First-principles data

| compound | space group | system | functional | remark | result |
|---|---|---|---|---|---|
| InNi<sub>4</sub>Y | F-43m | - | r²SCAN+rVV10 | - | volume 14.1 Å³ per atom |
| AlSi<sub>3</sub>C<sub>4</sub> | P-43m | (111) facet | r²SCAN | - | E<sub>surf</sub> 2.47 J/m^2 |
| Y<sub>2</sub>LiCsO<sub>4</sub> | P6<sub>3</sub>mc | - | r²SCAN | - | ΔH<sub>f</sub> -2.98 eV/atom |
| CsCl-type IrZr | - | - | GGA-PBE | - | volumetric mass density 13.03 g cm⁻³; energy above the convex hull of competing phases 95 meV/atom; cohesive energy per atom 7.55 eV/atom; DOS at the Fermi level 0.93 per eV per atom |
| MgAlBO4 | Pnma | - | r²SCAN | - | hole self-trapping energy 0.94 eV; self-trapped hole level depth 2.46 eV |
| MgCd5As2Cl6 | P-3m1 | - | r²SCAN+rVV10 | - | calculated bandgap energy 2.17 eV |
| tetragonal Ni<sub>2</sub>BaAs<sub>2</sub> | I4/mmm | - | r²SCAN | - | ΔH<sub>f</sub> -0.75 eV/atom |
| Sr2(O2)Cl2 | C2/m | - | r²SCAN+rVV10 | - | volumetric mass density 3.57 g cm⁻³; energy above the convex hull of competing phases 113 meV/atom; cohesive energy per atom 4.48 eV/atom |
| AlNaGe<sub>3</sub>O<sub>8</sub> | Cm | - | r²SCAN | - | calculated E<sub>g</sub> (direct) 3.82 eV |
| ThMnGe | P4/nmm | (001) surface | RPBE | - | adsorption energy of atomic carbon at the GGA-RPBE level 3.13 eV |
| isolated Bi atom in bulk Ir subjected to −0.3 GPa at 700 °C | - | - | Our DFT code (LDA) | positive pressure is hydrostatic tension | solute–vacancy pair binding energy (E<sub>bind</sub>) 0.802 eV; relaxation volume V<sub>rel</sub> of the solute atom 7.91 Å^3; frequency prefactor 2.07 THz; log10 of the solute diffusion coefficient in cm²/s -18.99 |
| GaP:Mg ([Mg] = 10^15.5 cm⁻³, growth temperature 600 °C, anion share 0.7) | - | - | VASP (PBEsol) | - | common logarithm of the number of holes per cubic centimeter 15.50; log₁₀ of the solute saturation concentration in cm⁻³ 18.10; dopant supersaturation -0.654 eV |